At the HSE06 ΔSCF on r²SCAN+rVV10 geometries level, a C atom (bonded to H and 2 C, and to Si of the surface; one of 2 alike) of intact adsorbed pyridine on clean β-Si3N4(0001) surface (coverage 0.67 per nm²) (remark: not checked against measurements; the surface is metastable, as it has a lower form) shows a core-level C 1s binding-energy shift (relative to C bonded to H and 2 C in gaseous pyridine, 1.39 and 1.39 Å from its heavy neighbours) of -1.11 eV.

At the r²SCAN ΔSCF on r²SCAN+rVV10 geometries level, a C atom (in C8H8O2Ru; bonded to O and Ru) of reacted tricarbonyl(1,3-cyclohexadiene)ruthenium (split into C8H8O2Ru (on Mo and O) and CO (on Mo)) on Mo(110), with half a layer of O in threefold hollows (2×1) (coverage 0.89 per nm²) (remark: not checked against measurements; other products may be lower) shows a core-level C 1s binding-energy shift (relative to C bonded to O and Ru in gaseous Ru(chd)(CO)3, after adding the adsorbate-free surface's work function) of -2.08 eV, an initial-state part of the C 1s shift (relative to C bonded to O and Ru in gaseous Ru(chd)(CO)3, after adding the adsorbate-free surface's work function) of 0.26 eV and a final-state (screening) part of the C 1s shift (relative to C bonded to O and Ru in gaseous Ru(chd)(CO)3, after adding the adsorbate-free surface's work function) of -2.34 eV.

At the r²SCAN ΔSCF on r²SCAN+rVV10 geometries level, a C atom (in a molecule with no bond to the surface; bonded to H and 2 N; C-N 1.32 to 1.34 Å) of intact adsorbed 1,2,4-triazole on amorphous SiO2 with 4.1 Si-CH3 per nm² (coverage 0.69 per nm²) (remark: not checked against measurements; one small patch, and a learned potential made the glass) shows a core-level C 1s binding-energy shift (relative to C bonded to H and 2 N in gaseous triazole, 1.32 and 1.34 Å from its heavy neighbours) of -1.72 eV, an initial-state part of the C 1s shift (relative to C bonded to H and 2 N in gaseous triazole, 1.32 and 1.34 Å from its heavy neighbours) of -0.56 eV and a final-state (screening) part of the C 1s shift (relative to C bonded to H and 2 N in gaseous triazole, 1.32 and 1.34 Å from its heavy neighbours) of -1.16 eV.

According to r²SCAN ΔSCF on r²SCAN+rVV10 geometries, a C atom (in C2H5; bonded to 2 H and C, and to Si of the surface; one of 2 alike) of reacted AlEt3 (split into C2H5Al (on Co and Si) and 2 × C2H5 (on Si)) on bare CoSi2(111), ending in a Si-Co-Si trilayer (coverage 0.91 per nm²) (remark: not checked against measurements; other products may be lower) has a core-level C 1s binding-energy shift (relative to C bonded to 2 H, C and Al in gaseous AlEt3, after adding the adsorbate-free surface's work function) of -0.70 eV, an initial-state part of the C 1s shift (relative to C bonded to 2 H, C and Al in gaseous AlEt3, after adding the adsorbate-free surface's work function) of 1.75 eV and a final-state (screening) part of the C 1s shift (relative to C bonded to 2 H, C and Al in gaseous AlEt3, after adding the adsorbate-free surface's work function) of -2.45 eV.

According to HSE06 ΔSCF on r²SCAN+rVV10 geometries, a C atom (in C8H24N4Ta; bonded to 3 H and N; one of 8 alike) of the adsorbed product of the step O-H* + Ta(NMe2)5 → O-Ta(NMe2)4* + HNMe2 on hydroxyl-covered (0001) face of alpha-Al2O3 bearing 15.3 bridged OH groups per square nanometre (coverage 0.73 per nm²) (remark: not checked against measurements; the product may have lower forms) has a core-level C 1s binding-energy shift (relative to C bonded to 3 H and N in gaseous Ta(NMe2)5) of -1.20 eV.

At the r²SCAN ΔSCF on r²SCAN+rVV10 geometries level, a C atom (bonded to 3 H and Al; one of 2 alike) of intact adsorbed AlMe2Cl on bare Al(111) (coverage 0.91 per nm²) (remark: not checked against measurements) shows a C 1s binding energy shift relative to C bonded to 3 H and Al in gas-phase AlMe2Cl, with the work function of the adsorbate-free surface added of -2.52 eV, an initial-state part of the C 1s shift (relative to C bonded to 3 H and Al in gaseous AlMe2Cl, after adding the adsorbate-free surface's work function) of -0.33 eV and a final-state (screening) part of the C 1s shift (relative to C bonded to 3 H and Al in gaseous AlMe2Cl, after adding the adsorbate-free surface's work function) of -2.19 eV.

According to HSE06 ΔSCF on r²SCAN+rVV10 geometries, a C atom (in C3H9Si; bonded to 3 H and Si; one of 3 alike) of the adsorbed product of the step O-H* + SiMe3(NMe2) → O-SiMe3* + HNMe2 on hydroxylated β-Ga2O3(010), with 5.8 terminal OH and 5.8 bridging OH per nm² (coverage 0.73 per nm²) (remark: not checked against measurements; the product may have lower forms) has a C 1s core-level shift relative to C bonded to 3 H and one Si in gas-phase SiMe3(NMe2) of -0.82 eV.

According to RPBE ΔSCF on r²SCAN+rVV10 geometries, a C atom (in CO; bonded to O, and to 2 Ru and Al of the surface) of reacted Cr(CO)6 (split into C5CrO5 (on Al and Ru) and CO (on Al and Ru)) on pristine RuAl(110) (coverage 1.00 per nm²) (remark: not checked against measurements; other products may be lower) has a binding-energy shift ΔEb of the C 1s photoemission peak after adding the work function of the surface without adsorbates, taking C attached to O and Cr in gas-phase Cr(CO)6 as zero of -3.24 eV.

At the HSE06 ΔSCF on r²SCAN+rVV10 geometries level, a C atom (in C2H3O2; bonded to 2 O and C) of reacted acetic acid (split into C2H3O2 (on Zr) and H (on O)) on monoclinic ZrO2(-111) hydroxylated to 4.5 bridged OH groups/nm² (coverage 0.75 per nm²) (remark: not checked against measurements; other products may be lower; less sure, as electrons probably drifted into a level that the hole pulls down) shows a C 1s core-level shift (CLS) from the line of C with bonds to 2 O and to C in gas-phase AcOH of -1.76 eV.

At the PBEsol ΔSCF on r²SCAN+rVV10 geometries level, a C atom (in C2H6N; bonded to 3 H and N, and to La of the surface; C-N 1.47 Å, C-surface La 3.06 Å) of the adsorbed product of the step Hf(NMe2)4 → Hf(NMe2)3* + NMe2* on bare h-La2O3(0001) (coverage 0.83 per nm²) (remark: not checked against measurements; the product may have lower forms; a little less sure, as it converged slowly) shows a C 1s CLS vs. the C site with one N and 3 H as bonded neighbours in gas-phase TDMAHf of -1.21 eV.

According to r²SCAN ΔSCF on r²SCAN+rVV10 geometries, a C atom (in CO; bonded to O, and to 3 Ru of the surface) of the adsorbed product of the step Ru(dmbd)(CO)3 → Ru(dmbd)(CO)2* + CO* (dmbd = 2,3-dimethylbutadiene) on bare Ru(0001) (coverage 0.99 per nm²) (remark: not checked against measurements; the product may have lower forms) has a chemical shift ΔEb of the C 1s photoelectron line, aligned to vacuum by adding the pre-adsorption work function and referred to C attached to O and Ru in gas-phase Ru(dmbd)(CO)3 of -2.97 eV, an initial-state part of the C 1s shift (relative to C bonded to O and Ru in gaseous Ru(dmbd)(CO)3, after adding the adsorbate-free surface's work function) of 0.06 eV and a final-state (screening) part of the C 1s shift (relative to C bonded to O and Ru in gaseous Ru(dmbd)(CO)3, after adding the adsorbate-free surface's work function) of -3.03 eV.

According to r²SCAN ΔSCF on r²SCAN+rVV10 geometries, a C atom (in CH3; bonded to 3 H, and to N of the surface) of reacted InMe3 (split into CH3In (on Ga and N), CH3 (on N) and CH3 (on Ga)) on pristine GaN(10-10) (coverage 1.01 per nm²) (remark: not checked against measurements; other products may be lower) has a C 1s CLS (ref.: C bonded to 3 H and In in InMe3 gas) of 1.38 eV, an initial-state part of the C 1s shift (relative to C bonded to 3 H and In in gaseous InMe3) of 2.44 eV and a final-state (screening) part of the C 1s shift (relative to C bonded to 3 H and In in gaseous InMe3) of -1.06 eV.

According to RPBE ΔSCF on r²SCAN+rVV10 geometries, a C atom (in C2H6Al; bonded to 3 H and Al, and to Rh of the surface) of reacted AlHMe2 (split into C2H6Al (on Rh) and H (on Rh)) on adsorbate-free Rh (111) facet (coverage 1.01 per nm²) (remark: not checked against measurements; other products may be lower) has a core-level C 1s binding-energy shift (relative to C bonded to 3 H and Al in gaseous AlHMe2, after adding the adsorbate-free surface's work function) of -1.17 eV.

According to RPBE ΔSCF on r²SCAN+rVV10 geometries, a C atom (bonded to 2 H, C and S) of intact adsorbed BuSH on Ir(111), with a quarter layer of O in fcc hollows (2×2) (coverage 0.98 per nm²) (remark: not checked against measurements) has a core-level C 1s binding-energy shift (relative to C bonded to 2 H, C and S in gaseous BuSH, after adding the adsorbate-free surface's work function) of -1.02 eV.

According to r²SCAN ΔSCF on r²SCAN+rVV10 geometries, a C atom (in C5H5Mg; bonded to H, 2 C and Mg; one of 5 alike) of reacted MgCp2 (split into C5H5Mg (on Ni) and C5H5 (on Ni and Si)) on bare (010) surface of NiSi (space group Pnma, b < a and b < c) (coverage 0.89 per nm²) (remark: not checked against measurements; the thin slab distorts; the surface is metastable, as it has a lower form; other products may be lower; a charge-transfer final state, so the main line may lie higher) has a core-level C 1s binding-energy shift (relative to C bonded to H, 2 C and Mg in gaseous MgCp2, after adding the adsorbate-free surface's work function) of -0.81 eV and a final-state (screening) part of the C 1s shift (relative to C bonded to H, 2 C and Mg in gaseous MgCp2, after adding the adsorbate-free surface's work function) of -1.50 eV.

At the PBEsol ΔSCF on r²SCAN+rVV10 geometries level, a C atom (bonded to 3 H and Si; one of 3 alike) of intact adsorbed SiMe3(NMe2) on hydroxyl-covered monoclinic HfO2(-111) with OH densities of 2.3 nm⁻² (terminal) and 2.3 nm⁻² (bridging) (coverage 0.76 per nm²) (remark: not checked against measurements) shows a C 1s core-level shift relative to C bonded to 3 H and one Si in gas-phase SiMe3(NMe2) of -0.20 eV.

According to r²SCAN ΔSCF on r²SCAN+rVV10 geometries, a C atom (bonded to 3 H and C; C-C 1.51 Å) of intact adsorbed GaEt3 on bare Si(100), with buckled dimers (p(2×2)) (coverage 0.85 per nm²) (remark: not checked against measurements; at best metastable, as a reacted form is lower) has a C 1s CLS (zero at C attached to 3 H and C in gas-phase Et3Ga) of -1.04 eV, an initial-state part of the C 1s shift (relative to C bonded to 3 H and C in gaseous GaEt3) of 1.28 eV and a final-state (screening) part of the C 1s shift (relative to C bonded to 3 H and C in gaseous GaEt3) of -2.32 eV.

At the HSE06 ΔSCF on r²SCAN+rVV10 geometries level, a C atom (in C4H12N, which has no bond to the surface; bonded to 2 H and 2 C; one of 2 alike) of reacted BuNH2 (turned into C4H12N (with H from the slab, with no bond to the surface)) on surface-hydroxylated anatase TiO2(001) (4.7 OH_t/nm²) (coverage 0.78 per nm²) (remark: not checked against measurements; the real surface's full reconstruction is left out; other products may be lower) shows a core-level C 1s binding-energy shift (relative to C bonded to 2 H and 2 C in gaseous BuNH2, 1.52 and 1.52 Å from its heavy neighbours) of 0.07 eV.

According to HSE06 ΔSCF on r²SCAN geometries, W on C's site in C [Fd-3m] (charge +2, atom: C with 4 C at 1.52 to 1.63 Å and 1 W at 2.18 Å, 2.2 Å from the defect) (remark: such values missed their lab check) has a C 1s core-level shift relative to the perfect crystal of 2.57 eV.

At the r²SCAN ΔSCF on r²SCAN+rVV10 geometries level, a C atom (bonded to 2 H and 2 C) of intact adsorbed (3-dimethylaminopropyl)dimethylindium on clean a-InGaZnO4 slab (coverage 0.86 per nm²) (remark: not checked against measurements; one small patch, and a learned potential made the glass; partly dissociated, with a bond stretched by over 18%; at best metastable, as a reacted form is lower) shows a core-level C 1s binding-energy shift (relative to C bonded to 2 H and 2 C in gaseous InMe2(dmp)) of 0.44 eV, an initial-state part of the C 1s shift (relative to C bonded to 2 H and 2 C in gaseous InMe2(dmp)) of 1.47 eV and a final-state (screening) part of the C 1s shift (relative to C bonded to 2 H and 2 C in gaseous InMe2(dmp)) of -1.03 eV.